DFT results

Crystal & Case & Functional & Remark & Result \\
\hline
clean C54 TiSi$_2$(001) surface & surface Ti atom (bonded to 8 Si, and to Cl and Sn of the adsorbate; level with the adsorbate-free surface's top heavy atom; one of 2 alike) beside reacted SnCl4 (split into Cl2Sn (on Si and Ti) and 2 × Cl (on Ti)), coverage 0.64 per nm² & RPBE ΔSCF on r2SCAN+rVV10 geometries & its lab check passed, but had no case like this; the thin slab distorts; the surface is metastable, as it has a lower form; its calibration, in a metal, may not carry over; other products may be lower & Ti 2p3/2 BE (vs. E$_F$, one-point calibration to experiment) 454.12 eV \\
orthorhombic Hf$_{0.5}$Zr$_{0.5}$O$_2$ capacitor with TiN(111) electrodes & Ti atom (bonded to 2 O at 2.01 to 2.12 Å, 3 N at 2.07 to 2.16 Å and 1 Al at 2.88 Å; bonded to the added Al; in the electrode's outer plane that the polarization points towards) at Al on Zr's site (2.8 Å into the orthorhombic Hf0.5Zr0.5O2 from the electrode's outer plane that the polarization points towards) in a stack & r2SCAN ΔSCF & atoms' shifts narrowly missed their lab check; one small model of the interface; the stack's own moments are left out & Fermi-level-referenced Ti 2p3/2 binding energy (calibrated with one measured line) 454.97 eV; Ti 2p XPS peak shift on the binding-energy scale, measured from the mean position inside the defect-free electrode -0.14 eV \\
hydroxylated anatase TiO$_2$(001) slab with 4.7 terminally bound OH per nm² of surface & surface Ti atom (bonded to 5 O, and to N of the adsorbate; 1.6 Å below the adsorbate-free surface's top heavy atom; one of 2 alike) beside intact adsorbed N2H4, coverage 0.78 per nm² & r2SCAN ΔSCF on r2SCAN+rVV10 geometries & the real surface's full reconstruction is left out; its calibration, in a metal, may not carry over; less sure for a transition metal in a compound & Ti 2p3/2 binding energy (referenced to the vacuum level of the adsorbate-free surface, calibrated to one measured line) 463.40 eV \\
bare TiN(100) & surface Ti atom (bonded to 5 N, and to C of the adsorbate; 0.2 Å above the adsorbate-free surface's top heavy atom) beside the adsorbed product of the step AlMe2Cl → AlMeCl* + Me*, coverage 0.86 per nm² & PBEsol ΔSCF on r2SCAN+rVV10 geometries & its lab check passed, but had no case like this; the program warned about the relaxation's electronic state; its calibration, in a metal, may not carry over; the product may have lower forms & Ti 2p3/2 BE (vs. E$_F$, one-point calibration to experiment) 455.04 eV \\
clean Ti(0001) & surface Ti atom (bonded to H and 9 Ti; level with the adsorbate-free surface's top heavy atom; one of 2 alike) beside the adsorbed product of the step NH3 → NH2* + H* (NH3 dissociates at a bond to H), coverage 0.84 per nm² & r2SCAN ΔSCF on r2SCAN+rVV10 geometries & its lab check passed, but had no case like this; the product may have lower forms & Ti 2p3/2 BE (vs. E$_F$, one-point calibration to experiment) 453.72 eV; Ti 2p3/2 binding energy shift relative to the substrate peak -0.01 eV; initial-state Ti 2p3/2 chemical shift referenced to the substrate signal 0.14 eV; final-state term of ΔE$_B$(Ti 2p3/2) relative to the substrate peak -0.15 eV \\
TiN(001)/amorphous HfO$_2$/TiN(001) with an excess of 5.2 O atoms nm⁻² & Ti atom (bonded to 5 N at 2.00 to 2.13 Å and 1 F at 2.17 Å; bonded to the added F; 4.1 Å into the electrode from the electrode's other outer plane) at interstitial F (2.3 Å into the electrode from the electrode's outer plane) in a stack & r2SCAN ΔSCF & atoms' shifts narrowly missed their lab check; one small model of the interface; the stack has a lower, rebuilt form; includes a wider rearrangement of the stack; atoms move off their sites; a lower structure may be missing & Fermi-level-referenced Ti 2p3/2 binding energy (calibrated with one measured line) 454.96 eV; Ti 2p XPS peak shift on the binding-energy scale, measured from the mean position inside the defect-free electrode -0.10 eV \\